{"formula": "orthorhombic YB3O6", "sg": "Ibam", "case": "F on the O site, Wyckoff position 8j (0.07, 0.16, 0), chemical potential limit giving the lowest defect formation energy", "xc": "r2SCAN with HSE06 band edges", "formation energy with the Fermi level at midgap [eV]": 1.00}
{"formula": "CuInTe2", "sg": "I-42d", "case": "V on Cu's site, in the growth that favours it most", "xc": "r2SCAN+rVV10 with HSE06 band edges", "formation energy with the Fermi level at midgap [eV]": 1.35}
{"formula": "tetragonal Sr2CuGaO3S", "sg": "P4/nmm", "case": "H at an interstitial site, in the growth environment that most promotes this defect", "xc": "r2SCAN with HSE06 band edges", "formation energy with the Fermi level at midgap [eV]": 1.81}
{"formula": "monoclinic K3PaSn2S6", "sg": "C2/m", "case": "N on the S site, Wyckoff 4i, x = 0.26, y = 0, z = 0.71, growth conditions giving the defect its lowest formation energy", "xc": "r2SCAN+rVV10 with HSE06 band edges", "formation energy with the Fermi level at midgap [eV]": 1.49}